DFT results

MGGAC predicts that InWO4F (space group #12) has a theoretical widest DOS gap near the Fermi level EF of 5.384 eV and a theoretical energy separation between the highest filled and lowest empty states of 5.384 eV.
LC-ωPBE predicts that the point defect Ni_Mg in rock-salt magnesium selenide (space group #225) (site fraction 1/27) has a theoretical widest DOS gap near the Fermi level EF of 7.078 eV, a theoretical energy separation between the highest filled and lowest empty states of 7.078 eV, a total magnetic moment per cell of 2 Bohr magnetons and a highest spin moment of any atom of 1.519 Bohr magnetons. As measured, undoped MgSe (zincblende, F-43m) has a band gap of 4.0 eV.
BEEF-vdW gives the point defect Al_Pb in PbGeI4 (space group #12) (25% Al doping) a theoretical widest DOS gap near the Fermi level EF of 1.383 eV and a theoretical energy separation between the highest filled and lowest empty states of 0.272 eV.
DD-RSH-CAM predicts that BSeS (space group #2) has a theoretical widest DOS gap near the Fermi level EF of 3.362 eV and a theoretical energy separation between the highest filled and lowest empty states of 3.362 eV.